- GaAlNP [R3m, No. 160], P = 10 GPa: PET-OMat-S (machine-learned potential) lowest zone-centre optic mode frequency (negative when imaginary) 111.9 cm⁻¹